Calculated properties

Compound, Space group, Case, expt., Functional, Remark, Result
ordered GeTe0.5Se0.5, -, "free-standing 2D crystal, uniaxial strain of +2% parallel to the shortest primitive vector", -, RPBE, doubtful, IP 4.4 eV
RbAgO, I4/mmm, -, -, GGA-PBE, -, effective mass of electrons 0.55 m₀
pyrite-type SiAs2, Pa-3, -, -, PET-OMAD-S (machine-learned potential), -, bulk elastic modulus 86 GPa
Fe3Co4Pt5, Pmmm, -, -, EAM (force field), -, lowest zone-center optical phonon frequency (negative if imaginary) 64.93 cm^-1
ordered AlP0.25As0.75, R3m, -, -, GGA-PBE, -, D_calc 3.304 g/cm^3; mean nearest-neighbour distance 2.442 Å; a 4.013 Å; mean Al-site bond distance (CN = 4) 2.458 Å
In2SSe2, P-3m1, -, -, PET-OMat-S+D3(BJ) (machine-learned potential), -, ΔH_f -0.5 eV per atom
Na2InSn, P63/mmc, -, -, PBE+D3(BJ), doubtful; without LO-TO splitting, highest optical phonon frequency at Γ 175 cm^-1
epsilon-TaN, P-62m, +3% equibiaxial strain in (0001), -, GGA-PBEsol, doubtful, average DOS within approximately ±0.2 eV of the Fermi level 0.104 states/eV per atom
Bi2P2Se3, R-3m, -, -, RPBE, without LO-TO splitting, highest optical phonon frequency at Γ 346 cm^-1
CdSnSTe, P4/mmm, -, -, r²SCAN, -, V/N 27 Å3/atom
ordered InP0.75Sb0.25, P3m1, -, -, LAK, doubtful: it includes the strain energy of another functional's geometry, ΔH_f -0.4 eV per atom
GeSb2Te4, -, free-standing 2D crystal, -, r²SCAN, doubtful, IP 5.2 eV
cubic CdS, F-43m, -, "CdS (hexagonal, P63mc): Poisson's ratio 0.38 (293 K, polycrystal average from single-crystal data); CdS (hexagonal, class 6mm, P63mc): transverse speed of sound 1800 m/s (piezoelectrically stiffened shear mode v4D); CdS (hexagonal, point group 6mm, P63mc): longitudinal speed of sound 4500 m/s (single crystal, extensional mode); CdS (wurtzite, P63mc): Debye temperature 215 K (calorimetric, low-temperature limit)", r²SCAN, -, ν_H 0.373; aggregate compressional wave velocity V_P 4.214 km s⁻¹; v_t (polycrystal) 1.897 km s⁻¹; elastic Debye temperature θ_D 217.0 K
PbO, -, sheet, -, revPBE, -, IP 3.9 eV
ordered In0.5Ga0.25Al0.25N, Pm, -, -, PET-OMat-S (machine-learned potential), -, V/N 14 Å3/atom
FeMnNi, Fmm2, uniaxial strain ∥ [100]: +2%, -, GGA-PBE, -, magnetic moment per atom 0.0 μB/atom
PbCl2-type BaCl2, -, +1.5% equibiaxial strain in (100), -, HSE06@PBE, -, calculated band gap 6.4 eV
MgNiCr4O8, F-43m, +2.4% biaxial strain in the (111) plane, -, GGA-PBEsol, -, mean biaxial stress (tension positive) 6.724 GPa
LiFeF4, Cmmm, -, -, WC, not the ground state, ΔH_f -2.4 eV per atom
Cu2InScO4, P-3m1, using the Cu2InAlO4 cell parameters, -, r²SCAN+D3(BJ), without LO-TO splitting, highest optical phonon frequency at Γ 823 cm^-1
half-Heusler NiTiSb, -, -, -, LDA, -, average DOS within approximately ±0.2 eV of the Fermi level 1.233 states/eV per atom; average v_F 2.289 10⁵ m/s
PtP2, C2/c, on the lattice of NiP2, -, GGA-PBE, without LO-TO splitting, highest optical phonon frequency at Γ 574 cm^-1
ZrSi3O8, P-4m2, at p = 12 GPa, -, rSCAN, -, calculated E_g (direct) 3.953 eV
BaHgGeSe4, Ama2, -, band gap 2.49 eV (orthorhombic), LDA, -, calculated E_g (direct) 1.238 eV